Computed values

Ti3Tc deposited on a-Al2O3 / r2SCAN (remark: a learned potential made the glass) / electrode work function (WF) after interface cleavage: 3.541 eV / work of adhesion W_ad for rigid separation: 3.685 J m-2